| crystal | symmetry | method | result |
|---|---|---|---|
| SnGe2Se3 | P21/m | r2SCAN+rVV10 | ⟨q_Bader⟩(Sn) 0.90 e; ⟨q_Bader⟩(Ge) 0.68 e; ⟨q_Bader⟩(Se) -0.76 e |
| LiLuPdSi | F-43m | r2SCAN | ⟨q_Bader⟩(Li) 0.84 e; ⟨q_Bader⟩(Lu) 1.51 e; ⟨q_Bader⟩(Pd) -1.36 e; ⟨q_Bader⟩(Si) -0.99 e |
| Mn3Ru3ZnP4 | P-6m2 | r2SCAN | ⟨q_Bader⟩(Mn) 0.80 e; ⟨q_Bader⟩(Ru) -0.15 e; ⟨q_Bader⟩(Zn) 0.72 e; ⟨q_Bader⟩(P) -0.66 e |
| Ca3Pd3Sn8 | C2/m | r2SCAN | ⟨q_Bader⟩(Ca) 1.38 e; ⟨q_Bader⟩(Pd) -0.86 e; ⟨q_Bader⟩(Sn) -0.19 e |
| Cs2LiMn(CN)6 | Fm-3m | r2SCAN | ⟨q_Bader⟩(Cs) 0.92 e; ⟨q_Bader⟩(Li) 0.92 e; ⟨q_Bader⟩(Mn) 1.43 e; ⟨q_Bader⟩(C) 0.74 e; ⟨q_Bader⟩(N) -1.44 e |
| Sr2Ag3Zn4In | P-4m2 | r2SCAN | ⟨q_Bader⟩(Sr) 1.41 e; ⟨q_Bader⟩(Ag) -0.70 e; ⟨q_Bader⟩(Zn) -0.13 e; ⟨q_Bader⟩(In) -0.19 e |
| CaMg3Rh | P2_1/m | r2SCAN | ⟨q_Bader⟩(Ca) 1.31 e; ⟨q_Bader⟩(Mg) 0.72 e; ⟨q_Bader⟩(Rh) -3.48 e |
| BaAu11Si | C2/m | r2SCAN | ⟨q_Bader⟩(Ba) 1.41 e; ⟨q_Bader⟩(Au) -0.22 e; ⟨q_Bader⟩(Si) 0.97 e |
| SrFeIO6 | P312 | r2SCAN | ⟨q_Bader⟩(Sr) 1.72 e; ⟨q_Bader⟩(Fe) 1.88 e; ⟨q_Bader⟩(I) 3.64 e; ⟨q_Bader⟩(O) -1.21 e |
| NiMnTeO6 | P42nm | r2SCAN+U | ⟨q_Bader⟩(Ni) 1.42 e; ⟨q_Bader⟩(Mn) 2.06 e; ⟨q_Bader⟩(Te) 3.44 e; ⟨q_Bader⟩(O) -1.15 e |
| SmAuSn | P6_3mc | r2SCAN | ⟨q_Bader⟩(Sm) 1.57 e; ⟨q_Bader⟩(Au) -1.28 e; ⟨q_Bader⟩(Sn) -0.28 e |
| ordered PtGa0.5Al1.5 | Pmc2_1 | r2SCAN | ⟨q_Bader⟩(Pt) -3.18 e; ⟨q_Bader⟩(Ga) 0.44 e; ⟨q_Bader⟩(Al) 1.97 e |
| TlBiZnCl6 | P-31c | r2SCAN+rVV10 | ⟨q_Bader⟩(Tl) 0.79 e; ⟨q_Bader⟩(Bi) 1.76 e; ⟨q_Bader⟩(Zn) 1.24 e; ⟨q_Bader⟩(Cl) -0.63 e |
| Sr2IrCu3Ge4 | P-4m2 | r2SCAN | ⟨q_Bader⟩(Sr) 1.38 e; ⟨q_Bader⟩(Ir) -1.02 e; ⟨q_Bader⟩(Cu) -0.21 e; ⟨q_Bader⟩(Ge) -0.28 e |
| ScPdIn | P-62m | r2SCAN | ⟨q_Bader⟩(Sc) 1.58 e; ⟨q_Bader⟩(Pd) -1.38 e; ⟨q_Bader⟩(In) -0.20 e |
| Ag3Zn2Al | Cmmm | r2SCAN | ⟨q_Bader⟩(Ag) -0.60 e; ⟨q_Bader⟩(Zn) 0.30 e; ⟨q_Bader⟩(Al) 1.18 e |
| BaCoRuAs2 | I-4m2 | r2SCAN | ⟨q_Bader⟩(Ba) 1.31 e; ⟨q_Bader⟩(Co) 0.11 e; ⟨q_Bader⟩(Ru) -0.19 e; ⟨q_Bader⟩(As) -0.62 e |
| RbAg3TiSe4 | P-43m | r2SCAN+rVV10 | ⟨q_Bader⟩(Rb) 0.83 e; ⟨q_Bader⟩(Ag) 0.29 e; ⟨q_Bader⟩(Ti) 1.65 e; ⟨q_Bader⟩(Se) -0.84 e |
| KPbVCl6 | P312 | r2SCAN+U+rVV10 | ⟨q_Bader⟩(K) 0.87 e; ⟨q_Bader⟩(Pb) 1.35 e; ⟨q_Bader⟩(V) 1.80 e; ⟨q_Bader⟩(Cl) -0.67 e |
| Li2MnPtO6 | C2 | r2SCAN | ⟨q_Bader⟩(Li) 0.91 e; ⟨q_Bader⟩(Mn) 2.00 e; ⟨q_Bader⟩(Pt) 1.91 e; ⟨q_Bader⟩(O) -0.96 e |
| CsTi3F9 | C2/m | r2SCAN+U | ⟨q_Bader⟩(Cs) 0.94 e; ⟨q_Bader⟩(Ti) 2.07 e; ⟨q_Bader⟩(F) -0.79 e |
| C9H12ClN3O3Zn | P-1 | r2SCAN+rVV10 | ⟨q_Bader⟩(N) -1.03 e; ⟨q_Bader⟩(H) 0.21 e; ⟨q_Bader⟩(Zn) 1.33 e; ⟨q_Bader⟩(C) 0.40 e; ⟨q_Bader⟩(O) -1.24 e; ⟨q_Bader⟩(Cl) -0.69 e |
| MgTi2CoIr2Ga2 | P-4m2 | r2SCAN | ⟨q_Bader⟩(Mg) 1.58 e; ⟨q_Bader⟩(Ti) 1.37 e; ⟨q_Bader⟩(Co) -0.12 e; ⟨q_Bader⟩(Ir) -2.17 e; ⟨q_Bader⟩(Ga) 0.07 e |
| C7H13N3O5 | P2_1 | r2SCAN+rVV10 | ⟨q_Bader⟩(C) 0.56 e; ⟨q_Bader⟩(H) 0.19 e; ⟨q_Bader⟩(O) -1.16 e; ⟨q_Bader⟩(N) -0.17 e |